DFT results

- Ag₂Ca₂SeTeF₂ (space group P4mm): SevenNet-l3i5 (machine-learned potential) mean atomic volume 20.2 Å³/atom
- Ir₂Ru₂SrBaO₁₂ (space group C2): DFT (r2SCAN) (remark: doubtful) mean atomic volume 14.5 Å³/atom
- Sn₂SiGe₃Se₁₂ (space group P1): DFT (r2SCAN) mean atomic volume 28.9 Å³/atom
- Sc₆SiSe₃S₂ (space group C2/m): PET-OMAD-S (machine-learned potential) mean atomic volume 18.8 Å³/atom
- PdPt2NiS8 (space group C2/m): rev-vdW-DF2 mean atomic volume 19.1 Å³/atom
- BeCd2O3 (space group Cmc21): r²SCAN+D3(BJ)-ATM mean atomic volume 12.0 Å³/atom
- Cu4Ge2SeSTe4 (space group Cm): DFT-PBEsol mean atomic volume 23.8 Å³/atom
- Ti4TaV3N4 (space group I4mm): DFT-PBEsol mean atomic volume 11.2 Å³/atom
- Ga₂AuLa₃ (space group P4/mmm): DFT-PBEsol mean atomic volume 25.5 Å³/atom
- Cs2CdGeS3O (space group P1): DFT (r2SCAN) mean atomic volume 28.4 Å³/atom
- Cr₃Rb₂CsSe₆ (space group Cm): r²SCANh mean atomic volume 25.4 Å³/atom
- AuSn2Bi (space group R-3m): DFT-PBEsol mean atomic volume 26.2 Å³/atom